compound; case; theory; result
reactant adduct in the vapor-phase protolysis step W(OH)3F3 + H2O → W(OH)4F2 + HF; in the singlet electronic state; ωB97X-D3(BJ); "W-F internuclear distance for the bond broken in going from reactants to products 1.88 Å; Mayer bond order for the tungsten–fluorine bond that undergoes cleavage in the reaction 0.99; H-O internuclear distance for the bond broken in going from reactants to products 0.98 Å; Mayer bond order for the hydrogen–oxygen bond that undergoes cleavage in the reaction 0.96; W-O bond distance (bond that forms during the reaction) 3.74 Å; tungsten-oxygen bond order from Mayer analysis for the bond that the reaction forms 0.03"
ligand-exchange intermediate for WH3F3(g) + BH3(g) → WH4F2(g) + BH2F(g); on the singlet surface, new bonds made with the old ones still present; ωB97X-D3(BJ); "W-F internuclear distance for the bond broken in going from reactants to products 2.12 Å; Mayer bond order for the tungsten–fluorine bond that undergoes cleavage in the reaction 0.35; B-H internuclear distance for the bond broken in going from reactants to products 1.32 Å; Mayer bond order for the boron–hydrogen bond that undergoes cleavage in the reaction 0.61; W-H bond distance (bond that forms during the reaction) 1.95 Å; tungsten-hydrogen bond order from Mayer analysis for the bond that the reaction forms 0.30"